rev-vdW-DF2//r2SCAN+rVV10 gives the reaction Ge2H6(g) → GeH3* + GeH3* (dissociative adsorption) at the two atoms of one dimer (bare Si and bare Si) on bromine-passivated (2×1) reconstruction of the silicon (001) surface, outside the reaction site (periodic surface cell, 2.36 nm²) (remark: r2SCAN+rVV10 missed its lab check on barriers; a lower path may exist) a ΔE‡ (from the adsorbed state) of 0.64 eV, a transition state energy with respect to the isolated reactants of -0.08 eV, an activation energy of the reverse reaction of 2.17 eV and an overall barrier height, largest energy difference between any state and a later, higher one of 0.64 eV.